First-principles data

compound & symmetry & case & functional & remark & result \\
\hline
Co2As2O7 & C2 & - & r2SCAN+U & the crystal is unstable & ΔE for O2 release 2.62 eV per molecule \\
gaspéite (nickel(II) carbonate) & - & - & r2SCAN+U & - & ΔE for O2 release 5.02 eV per molecule; relative mass loss Δm/m0 for the first O2 release step 40.4 % \\
Ba3Re2O9 & C2 & - & HSE06 & the crystal is unstable & ΔE for O2 release 4.12 eV per molecule \\
CsBaLaIrO6 & F-43m & - & r2SCAN & the crystal is unstable & ΔE for O2 release 1.42 eV per molecule \\
AcNiO3 & Pm-3m & species: O2, start: crystal & r2SCAN+U & - & ΔE for O2 release 2.57 eV per molecule; relative mass loss Δm/m0 for the first O2 release step 2.4 % \\
LiBaAcIrO6 & F-43m & - & r2SCAN & - & ΔE for O2 release 3.55 eV per molecule; relative mass loss Δm/m0 for the first O2 release step 2.2 % \\
SnP2O7 & R-3 & - & r2SCAN & the crystal is unstable & ΔE for O2 release 6.28 eV per molecule \\
spinel-type Fe2AlO4 & - & - & r2SCAN+U & the crystal is unstable & ΔE for O2 release 5.34 eV per molecule \\